DFT results

Compound; Space group; Method; Remark; net magnetic moment μ [Bohr magnetons per atom]
Li2AlNbO4; #194; r²SCAN; -; 0.0
HfTe4; #124; r²SCAN+rVV10; -; 0.0
NiRh3O8; #69; r²SCAN; the magnetic order is undecided; 0.2
Ta2NbO7F; Cm; r²SCAN; -; 0.0
D024 HfPd3; P63/mmc; r²SCAN; -; 0.0
yttrium oxytelluride (Y2O2Te); #139; r²SCAN+rVV10; -; 0.0
Cs16Ag7Bi8RhBr48; #87; HSEsol; the magnetic order is undecided; 0.0
Sr2Mg7As6; P-31m; r²SCAN; -; 0.0
AgHg2GaS4; #86; r²SCAN; -; 0.0
Ba7Ca16BeBr48; #8; r²SCAN0; -; 0.0
double perovskite Sr2CoUO6; -; r²SCAN+U; -; 0.0
rubidium auride (RbAu); #63; optB86b-vdW; -; 0.0
CuAu3; #221; r²SCAN; -; 0.0
InAlS3; P31c; r²SCAN+rVV10; -; 0.0
NaBiS2; I41/amd; r²SCAN; -; 0.0
VCoSn4; #125; r²SCAN; -; 0.6
Fe5SiN6; #5; r²SCAN; the magnetic order is undecided; 0.3
potassium tellurite (K2TeO3); #147; r²SCAN+rVV10; -; 0.0
IrAl6; #63; GGA-PBEsol; -; 0.0
Na2Mg7Sn2As8; #115; r²SCAN+rVV10; -; 0.0
Zn2PH2F3; #59; HSE; -; 0.0
SmMoN3; #161; HSE; 4f moments left out; 0.0
normal spinel magnesium aluminate; -; r²SCAN; -; 0.0
RbKCaSnO4; #82; HSE; -; 0.0
Hf3Zr3W4N6S8Cl4F2; #143; r²SCAN; -; 0.0
Ba3Ga2N4; #52; r²SCAN+rVV10; -; 0.0
Bi25RuO40; #146; r²SCAN; the magnetic order is undecided; 0.0
RbTmZrSe4; P-1; r²SCAN+rVV10; 4f moments left out; 0.0
PtCuZn2; #225; r²SCAN+rVV10; -; 0.0
Ru8PdPt; R3m; HSE06+D3; -; 0.0
RhNbO4; #60; r²SCANh; -; 0.0
Zn4(SH)S3Cl; Pmn21; HSE06+D3; -; 0.0